crystal, symmetry, case, theory, remark, result
Sn2InNbO6, Amm2, -, DFT (PBE), -, hole mass (harmonic mean over directions) 0.658 m_e
WMo3O8, P-6m2, "+2% strain along [1-100], no Poisson relaxation", DFT-LDA, doubtful: the gap is so narrow that the bands may be inverted, hole mass (harmonic mean over directions) 0.529 m_e
ZrSiC2, P3m1, -, DFT (PBE), -, hole mass (harmonic mean over directions) 0.632 m_e; shear modulus (Hill average) 32.09 GPa; Young's modulus (Hill average) 90.18 GPa; elastic constant C11 271.0 GPa; elastic constant C12 90.09 GPa
TaSbO5, I4mm, -, DFT (PBE), doubtful, hole mass (harmonic mean over directions) 1.542 m_e
B5NP4, Cm, under uniaxial strain of -2% in the [010] direction, DFT (PBEsol), -, "hole mass (harmonic mean over directions) 0.288 m_e; energy relative to the unstrained cell 5.449 meV/atom; uniaxial stress, positive in tension -8.438 GPa"
CdZnSSe, Pmm2, under uniaxial strain of +3.6% in the [010] direction, DFT (PBEsol), -, "hole mass (harmonic mean over directions) 0.239 m_e; energy relative to the unstrained cell 5.509 meV/atom; uniaxial stress, positive in tension 2.163 GPa"
InSc3N4, Pmm2, "biaxial ε∥ = +1%, (001) plane", DFT (PBE), doubtful, hole mass (harmonic mean over directions) 0.406 m_e
ZnGaAlO4, Imma, "biaxial ε∥ = -1.2%, (001) plane", PBE+D3(BJ), -, hole mass (harmonic mean over directions) 1.654 m_e
In2Ga3AlN6, Cm, -0.75% biaxial strain in the (100) plane, BLYP, doubtful, hole mass (harmonic mean over directions) 0.403 m_e
WMo2S6, Cm, -, PBE+D3(BJ), -, hole mass (harmonic mean over directions) 0.759 m_e
LaBiGa2O6, P4/mmm, -, DFT (PBEsol), doubtful, hole mass (harmonic mean over directions) 1.362 m_e
HfSiC2, R3m, -, DFT (PBE), doubtful, hole mass (harmonic mean over directions) 1.284 m_e